{"compound": "α-cristobalite SiO2(101) surface with 4.9 single silanol groups per nm²", "system": "band of the bend of CH bonded to two C and Hf (mixed with the C-C stretch of CH bonded to two C and Hf; the 2nd highest in wavenumber of 4 such; 6 modes per cell) at the reacting site after the step O-H* + Hf(MeCp)2Me(OMe) → O-Hf(MeCp)2Me* + MeOH, slab model with a cell area of 1.6 nm²", "method": "GGA-PBEsol", "remark": "not checked against measurements; the product may have lower forms; rough, from few k-points", "integrated IR absorption intensity per cell, summed over both in-plane polarisations [km/mol]": 33}
{"compound": "HfO2 (amorphous, 6.7 surface OH per nm²)", "system": "surface O atom (bonded to H and Hf, and to Al of the adsorbate; donating an H bond to O; 0.2 Å below the adsorbate-free surface's top heavy atom) beside the adsorbed product of the step O-AlMe2* + H2O → O-AlMe(OH)* + CH4 (earlier: AlMe3 monomer binds at O-H and loses Me as CH4), 0.84 nm⁻² coverage", "method": "r2SCAN ΔSCF on r2SCAN+rVV10 geometries", "remark": "its lab check passed, but had no case like this; one small patch, and a learned potential made the glass; the product may have lower forms", "BE(O 1s) relative to E_vac of the surface prior to adsorption (single-line experimental calibration) [eV]": 536.27, "O 1s CLS relative to the substrate component [eV]": 1.92, "initial-state component of the O 1s binding energy shift with respect to the substrate line [eV]": 0.61, "core-hole screening contribution to the O 1s BE shift relative to the substrate signal [eV]": 1.31}